Computed values

1. Gd dopant on the Hf site at the 180° (100) domain wall in orthorhombic Pca2_1 HfO2, with the tetragonal pattern reversed and the polar layers in register, charge -1, defect at (0, 0, 0) of the non-polar parent's cell, one defect per 51 Å² of wall: r2SCAN+rVV10 (remark: not checked against measurements; uncorrected for its images' field, which can attract the wall) E_b to the domain wall (positive if attractive) 0.222 eV, abs(E_domain 1 − E_domain 2) of the defect 0.002 eV
2. wurtzite AlN with Zn on 8.33% of the cation sites and Hf on 8.33% of the cation sites, stress-free, one quasi-random Al40Zn4Hf4N48 cell, lowest unconstrained path found for polarization reversal in 48 formula units: HSE06 on r2SCAN+rVV10 geometries (remark: not checked against measurements) energy barrier for polarization reversal 79.6 meV per formula unit
3. gaseous MoOCl, name: chlorooxomolybdenum: B2GP-PLYP-D3(BJ)//ωB97X-D3(BJ) (remark: not checked against measurements) vertical ionization potential 8.36 eV, first adiabatic ionization energy 8.21 eV, EA_vert 1.39 eV
4. gas-phase IrCl⁺ production via e⁻ + IrCl(CO) → IrCl⁺ + CO + 2e⁻: ωB97M-V//ωB97X-D3(BJ) (remark: not checked against measurements) thermodynamic energy threshold E_thr at 0 K 11.40 eV